| Formula | Case | Functional | Remark | Computed minimum direct band gap [eV] |
|---|---|---|---|---|
| MoTe2 | sheet, two layers, turned 180°, Te over Mo | HSE06 | - | 1.582 |
| PbI2 (plumbous iodide) | two-dimensional crystal, parallel bilayer, I-on-I stacking | HSE03 | - | 3.188 |
| CdF2 (cadmium difluoride) | two-dimensional crystal | PBE+D3(BJ) | - | 3.845 |
| Bi2Te3 (dibismuth tritelluride) | two-dimensional crystal, parallel bilayer, Te-on-Te stacking | HSE06@PBE | - | 1.318 |
| WSTe | two-dimensional crystal, parallel-stacked bilayer, S on top of Te | optB86b-vdW | doubtful: the gap is so narrow that the bands may be crossed or inverted | 0.379 |
| InGaSe2 | sheet, two layers, turned 180°, Se over a hollow | GLLB-SC | - | 1.819 |
| InGaTe2 | sheet, two layers, turned 180°, Te over In | HSEsol | - | 1.519 |
| MoSe2 (molybdenum(IV) selenide) | two-dimensional crystal, 180°-twisted bilayer, Se-on-Mo stacking | r2SCAN | - | 1.623 |
| Bi2Se3 (dibismuth triselenide) | two-dimensional crystal, parallel-stacked bilayer with Se directly above non-interfacial Se | PBE+D4 | - | 0.530 |
| BiSbSTe2 | two-dimensional crystal | PBE+D3(BJ) | - | 1.135 |
| WSeTe | two-dimensional crystal, bilayer, parallel stacking, Te above a hollow site | HSE06 | - | 1.434 |
| InGaSSe | sheet | HSE06@PBE | - | 2.190 |
| InS (indium(II) sulfide) | two-dimensional crystal, parallel bilayer, S-on-S stacking | LDA | - | 1.352 |
| LuLaGeI2 | two-dimensional crystal, parallel-stacked bilayer, I on top of Lu | HSE06 | doubtful: the run may have ended in a false, metastable or unconverged electronic or spin state | 0.800 |
| WS2 (tungsten(IV) sulfide) | two-dimensional crystal, 2L, θ = 180°, S-over-hollow registry | revPBE | - | 1.911 |
| ZrS2 (zirconium disulphide) | two-dimensional crystal, parallel bilayer, S-on-S stacking | HSEsol | - | 2.511 |